Calculated properties

1. ZnInGaO4 in R3m, Si on Zn's site, ordered model, charge +2, no free-carrier scattering, averaged over directions: HSE06 (partly with r²SCAN force constants) + T-matrix and Boltzmann transport (remark: the same calculation in r2SCAN missed its lab check on dopants that give free carriers; the defect's scattering is probably a little low; the real, disordered material conducts heat much less well) defect concentration giving Δκ$_{L}$/κ$_{L}$,0 = −10% at 300 K 1.5e+19 cm^-3, defect concentration giving Δκ$_{L}$/κ$_{L}$,0 = −50% at 300 K 3.6e+20 cm^-3
2. cubic InP in F-43m, Ni$_{\mathrm{i}}$, neutral: HSE06 (partly with r²SCAN force constants) + T-matrix and Boltzmann transport (remark: the same calculation in r2SCAN missed its lab check; rough, as an atom is too loosely held to be harmonic) defect concentration giving Δκ$_{L}$/κ$_{L}$,0 = −10% at 300 K 8.2e+17 cm^-3, defect concentration giving Δκ$_{L}$/κ$_{L}$,0 = −50% at 300 K 2e+19 cm^-3
3. alpha-GaN, O$_{\mathrm{i}}$, charge +1, 1 unpaired electron, no free-carrier scattering, averaged over directions: r²SCAN + T-matrix and Boltzmann transport (remark: this method missed its lab check on dopants that give free carriers; the defect's scattering is probably a little low; leaves out scattering by the defect's spin or reorientation) defect concentration giving Δκ$_{L}$/κ$_{L}$,0 = −10% at 300 K 9.9e+18 cm^-3, defect concentration giving Δκ$_{L}$/κ$_{L}$,0 = −50% at 300 K 1.4e+20 cm^-3
4. 4H-CSi in P6$_{3}$mc, H$_{\mathrm{i}}$, 4H polytype, charge -1, no free-carrier scattering, averaged over directions: HSE06 (partly with r²SCAN force constants) + T-matrix and Boltzmann transport (remark: the same calculation in r2SCAN missed its lab check on dopants that give free carriers; the defect's scattering is probably a little low) defect concentration giving Δκ$_{L}$/κ$_{L}$,0 = −10% at 300 K 1e+19 cm^-3, defect concentration giving Δκ$_{L}$/κ$_{L}$,0 = −50% at 300 K 2.1e+20 cm^-3
5. cubic In$_{2}$O$_{3}$, B$_{\mathrm{In}}$, C2-symmetric In site, neutral, B relaxed off the site, like an interstitial beside a vacancy: PBEsol (partly with r²SCAN force constants) + T-matrix and Boltzmann transport (remark: the same calculation in r2SCAN missed its lab check) defect concentration giving Δκ$_{L}$/κ$_{L}$,0 = −10% at 300 K 1.7e+19 cm^-3, defect concentration giving Δκ$_{L}$/κ$_{L}$,0 = −50% at 300 K 3.1e+20 cm^-3
6. MgO in Fm-3m, K on Mg's site, charge -1, no free-carrier scattering: PBEsol (partly with r²SCAN force constants) + T-matrix and Boltzmann transport (remark: the same calculation in r2SCAN missed its lab check on dopants that give free carriers; the defect's scattering is probably a little low) defect concentration giving Δκ$_{L}$/κ$_{L}$,0 = −10% at 300 K 3.5e+19 cm^-3, defect concentration giving Δκ$_{L}$/κ$_{L}$,0 = −50% at 300 K 6.8e+20 cm^-3
7. beta-Ga$_{2}$O$_{3}$ in C2/m, Li$_{\mathrm{Ga}}$, tetrahedral Ga site, charge -2, no free-carrier scattering, averaged over directions: HSE06 (partly with r²SCAN force constants) + T-matrix and Boltzmann transport (remark: the same calculation in r2SCAN missed its lab check on dopants that give free carriers; the defect's scattering is probably a little low; the change in the bonds probably reaches beyond the atoms calculated) defect concentration giving Δκ$_{L}$/κ$_{L}$,0 = −10% at 300 K 8.7e+19 cm^-3
8. zinc-blende GaAs in F-43m, Ge on Ga's site, charge +1, no free-carrier scattering: HSE06 (partly with r²SCAN force constants) + T-matrix and Boltzmann transport (remark: the same calculation in r2SCAN missed its lab check on dopants that give free carriers; the defect's scattering is probably a little low) defect concentration giving Δκ$_{L}$/κ$_{L}$,0 = −10% at 300 K 2e+20 cm^-3